When the reaction [C5H7O2]* + Hf(MeCp)2Me2 → Me* + [C5H7O2]Hf(MeCp)2Me* (Hf(MeCp)2Me2 = dimethylbis(methylcyclopentadienyl)hafnium) at a full inhibitor layer of acetylacetone (enol) (bound by Hacac + OH* → C5H7O2* + H2O; 3.3 per nm²), less one molecule per cell, on amorphous HfO2 with 6.7 OH/nm² (1.19 nm² cell, gas at 10 Pa) is calculated with transition-state theory on HSE06-D3(BJ)//r2SCAN+rVV10 (remark: not checked against measurements; an unconfirmed saddle; one patch of a glass that a learned potential made; the product can fall back, so it assumes a further step that takes 1 s; with estimated vibrations), the log10(r_net / s⁻¹) per site at 150 °C, competing reactions neglected is -21.5, the log10(r_net / s⁻¹) per site at 250 °C, competing reactions neglected is -20.5 and the log10(r_net / s⁻¹) per site at 350 °C, competing reactions neglected is -19.8.
We ran transition-state theory on optB88-vdW//r2SCAN+rVV10 on the reaction O-H* + Mn(iPr-amd)2 → O-Mn(iPr-amd)* + HiPr-amd (Mn(iPr-amd)2 = bis(N,N'-diisopropylacetamidinato)manganese) on amorphous SiO2 with 4.1 OH per nm² (1.45 nm² cell, gas at 10 Pa) (remark: r2SCAN+rVV10 missed its lab check on sticking probabilities; an upper limit; no saddle was found; one patch of a glass that a learned potential made; the slab has a lower form) and found that its log10(r_net / s⁻¹) per site at 150 °C, competing reactions neglected is 4.1, its log10(r_net / s⁻¹) per site at 250 °C, competing reactions neglected is 4.1, its log10(r_net / s⁻¹) per site at 350 °C, competing reactions neglected is 4.1 and its log10(r_net / s⁻¹) per site at 450 °C, competing reactions neglected is 4.0.
We ran transition-state theory on r2SCAN+rVV10 on the reaction [C4H9S]* + WOCl4 → Cl* + [C4H9S]WOCl3* at a full inhibitor layer of butanethiol (bound by BuSH → C4H9S* + ½ H2; 5.6 per nm²), less one molecule per cell, on bare TiN(100) (1.78 nm² cell, gas at 10 Pa) (remark: not checked against measurements; from a constrained structure, not a true saddle; other bonds change too; the adsorbed precursor is ionized, so this holds only at about one per cell; the product can fall back, so it assumes a further step that takes 1 s; the reference layer relaxed to a lower form; the top may be a constrained point on the way into the layer; with estimated vibrations) and found that its log10(r_net / s⁻¹) per site at 250 °C, competing reactions neglected is 2.1, its log10(r_net / s⁻¹) per site at 400 °C, competing reactions neglected is -1.4 and its log10(r_net / s⁻¹) per site at 550 °C, competing reactions neglected is -3.7.